DFT results

[DD-PBE0 on HSE06 geometries] rock-salt magnesium monoxide, complex of a boron substitutional on magnesium and a nitrogen substitutional on oxygen (B_Mg–N_O), charge +1, spin 1/2, about Cs symmetry, nucleus: Mg with 5 O at 2.04 to 2.13 Å and 1 N at 2.25 Å, 2.25 Å from the atom with the most spin, mean of 2 alike (remark: this charge is never the stable one): ²⁵Mg nuclear quadrupole coupling constant = 4.51 MHz, spin-up minus spin-down electron count in the atom's Voronoi cell = 0.009 electrons